DFT results

Task: estimate the r²SCAN+U result for the (110) Sr$_2$MnGaO$_5$ surface [Ima2, no. 46] (half a plane of Mn termination above SrO).
Answer: outer atoms move out from slab middle (Mn) -0.26 Å

Task: estimate the r2SCAN result for the (103) AuSn$_4$ surface [I4$_1$/a, no. 88] (AuSn termination above Sn).
Answer: outer atoms move out from slab middle (Au) -0.68 Å and outer atoms move out from slab middle (Sn) -0.29 Å

Task: estimate the r2SCAN result for the (01$\bar{1}$3) Ca$_3$Cu$_2$Zn$_2$P$_4$ surface [P$\bar{3}$m1, no. 164] (Zn termination above P).
Answer: outer atoms move out from slab middle (Zn) -0.45 Å

Task: estimate the r2SCAN result for the (100) Co$_2$VAl surface [Fm$\bar{3}$m, no. 225] (half a plane of Co termination above VAl).
Answer: outer atoms move out from slab middle (Co) -0.19 Å

Task: estimate the r2SCAN result for the (102) HoBi$_2$O$_4$Br surface [P4/mmm, no. 123] (O termination above O and Bi).
Answer: outer atoms move out from slab middle (O) -0.27 Å

Q: What does r²SCAN+rVV10 give for the (40$\bar{1}$) Cr$_2$TiTe$_6$ surface [C2/m, no. 12] (Te termination above Te, Cr, Te and Ti)?
A: The outer atoms move out from slab middle (Te) is -0.56 Å.

Q: What does r2SCAN give for the (100) SrZrSi$_2$O$_7$ surface [P2$_1$/c, no. 14] (O termination above O and Si)?
A: The outer atoms move out from slab middle (O) is -0.04 Å.

Task: estimate the r²SCAN+rVV10 result for the (001) Sr$_2$SnGeTe$_4$ surface [P2/m, no. 10] (half a plane of SnGe termination above 2 Te).
Answer: outer atoms move out from slab middle (Ge) -0.57 Å and outer atoms move out from slab middle (Sn) -0.30 Å

Q: What does r2SCAN give for the (001) CsCN$_3$O$_6$ surface [P2$_1$/c, no. 14] (O (out of NO) termination above N (out of NO), O, NO, O, CsC, O, N, 2 O, N, O, CsC, O, NO, O, NO, NO and O)?
A: The outer atoms move out from slab middle (O) is -0.13 Å.

Q: What does r2SCAN give for a (0001)-oriented surface of molybdenum triboride (MoB$_3$) [R$\bar{3}$m, no. 166] (half a plane of Mo termination above 3 B)?
A: The outer atoms move out from slab middle (Mo) is -0.34 Å.

Task: estimate the r2SCAN result for the (011) surface of Y3VO7 [C2221] (ending in O over O, O and 3 O).
Answer: outer atoms move out from slab middle (O) 0.06 Å

Q: What does r2SCAN give for the (110) Heusler LuPd$_2$In surface (LuPd$_2$In termination above LuPd$_2$In)?
A: The outer atoms move out from slab middle (Lu) is 0.01 Å, the outer atoms move out from slab middle (Pd) is -0.15 Å and the outer atoms move out from slab middle (In) is 0.08 Å.

Q: What does r²SCAN+U give for the (110) surface of CuCoF4 [Cmmm] (ending in half a plane of Cu over F)?
A: The outer atoms move out from slab middle (Cu) is -0.88 Å.

Task: estimate the r2SCAN result for the (10$\bar{1}$1) Sc$_2$GeS surface [R$\bar{3}$m, no. 166] (half a plane of Ge termination above Sc).
Answer: outer atoms move out from slab middle (Ge) -1.04 Å

Q: What does r2SCAN give for the (100) C15 HfZn$_2$ surface (half a plane of Hf termination above 2 Zn)?
A: The outer atoms move out from slab middle (Hf) is -0.27 Å.

Q: What does r2SCAN give for the (101) surface of Sc3Mg2 [P4/mmm] (ending in ScMg over ScMg and 2 Sc)?
A: The outer atoms move out from slab middle (Sc) is -0.24 Å and the outer atoms move out from slab middle (Mg) is 0.09 Å.

Q: What does r2SCAN give for the (010) TiGeSi surface [Cmcm, no. 63] (Ge termination above Ti)?
A: The outer atoms move out from slab middle (Ge) is -0.07 Å.

Q: What does r2SCAN give for the (001) tetragonal pentatantalum trisilicide surface (half a plane of Si termination above 2 Ta)?
A: The outer atoms move out from slab middle (Si) is -0.23 Å.

Q: What does r²SCAN+U give for the (210) surface of TiVF6 [Fm-3m] (ending in F (out of TiVF4) over half a plane of F, TiVF3 (out of TiVF4) and 2 F)?
A: The outer atoms move out from slab middle (F) is -0.03 Å.

Q: What does r²SCAN+U give for the (110) Na$_2$CuCrF$_7$ surface [Pnma, no. 62] (half a plane of F termination above F, F, 2 F, 2 F, Na$_4$Cu$_2$Cr$_2$, 2 F, 2 F, F, F, 2 F and F)?
A: The outer atoms move out from slab middle (F) is -0.31 Å.

Task: estimate the r²SCAN+rVV10 result for the (10-14) surface of Ba4CaS5 [R-3m] (ending in half a plane of CaS over Ba).
Answer: outer atoms move out from slab middle (S) -0.01 Å and outer atoms move out from slab middle (Ca) -0.65 Å

Task: estimate the r²SCAN+rVV10 result for the (310) ordered SrTe$_{0.2}$Se$_{0.8}$ surface [I4/m, no. 87] (Sr termination above Sr$_3$TeSe$_4$).
Answer: outer atoms move out from slab middle (Sr) -0.07 Å

Task: estimate the r²SCAN+rVV10 result for the (010) CdZnTeSe surface [Cc, no. 9] (ZnSe termination above CdTe).
Answer: outer atoms move out from slab middle (Zn) -0.59 Å and outer atoms move out from slab middle (Se) 0.13 Å

Q: What does r²SCAN+rVV10 give for the (110) surface of Ag2SnTeSe2 [Cmc21] (ending in half a plane of Se over Ag)?
A: The outer atoms move out from slab middle (Se) is 0.15 Å.

Task: estimate the r2SCAN result for the (100) surface of LiEu2(CN2)Br3 [Fd-3m] (ending in half a plane of Br over Br).
Answer: outer atoms move out from slab middle (Br) -0.19 Å

Task: estimate the r2SCAN result for the (10$\bar{1}$) Ge$_3$Se$_2$S surface [C2/m, no. 12] (Ge$_3$Se$_2$S termination above Ge$_3$Se$_2$S).
Answer: outer atoms move out from slab middle (Ge) -0.22 Å, outer atoms move out from slab middle (S) -0.25 Å and outer atoms move out from slab middle (Se) -0.13 Å

Q: What does r2SCAN give for the (10$\bar{1}$2) 6H-perovskite Ba$_3$MgSb$_2$O$_9$ surface (2 O termination above half a plane of Ba$_4$O$_2$, O, Sb and BaO)?
A: The outer atoms move out from slab middle (O) is -0.21 Å.

Task: estimate the r2SCAN result for the (101) surface of Pt2Si [I4/mmm] (ending in Pt over Si).
Answer: outer atoms move out from slab middle (Pt) -0.25 Å

Task: estimate the r2SCAN result for the (100) orthorhombic yttrium molybdate surface [Pbcn, no. 60] (O termination above O and MoO).
Answer: outer atoms move out from slab middle (O) -0.15 Å

Task: estimate the r2SCAN result for the (11$\bar{1}$) β-dizinc pyrophosphate surface (half a plane of O termination above half a plane of O and P).
Answer: outer atoms move out from slab middle (O) -0.49 Å

Q: What does r²SCAN+rVV10 give for the (010) SnSiS$_3$ surface [P2$_1$/c, no. 14] (S termination above Sn)?
A: The outer atoms move out from slab middle (S) is 0.00 Å.

Task: estimate the r2SCAN result for the (0001) surface of BiInO2 [P63/mmc] (ending in half a plane of Bi over O).
Answer: outer atoms move out from slab middle (Bi) -0.22 Å